Calculated properties

* SnGeSiN4 [Pm], +3.6% shear strain between [010] and [001]: PET-OMat-S (machine-learned potential) E_strain 2.228 meV per atom, shearing stress (τ) 1.625 GPa